Computed values

Sb4Se3Te3 in Pm (-2% uniaxial strain along [100]) was studied in PBEsol0, where its computed band gap equals 1.29 eV. When unstrained Sb2Se1.5Te1.5 (alloy) is measured, the optical gap is 0.09 eV (optical properties).

Within PW91, cubic barium zirconate (-0.8% uniaxial strain along [111]) is found to have a computed band gap of 3.13 eV. In experiments on unstrained BaZrO3 (cubic perovskite, Pm-3m), the band gap is 5.3 eV.

Within DFT-PBE, SrTi<sub>2</sub>SnO<sub>6</sub> in R32, No. 155 is found to have a computed band gap of 1.32 eV.

Within DFT-r2SCAN, ordered Mg<sub>0.4</sub>Hg<sub>0.6</sub>Se<sub>0.2</sub>Te<sub>0.8</sub> in Imm2, No. 44 (on the lattice of Cd2Hg3SeTe4) is found to have a computed band gap of 0.46 eV.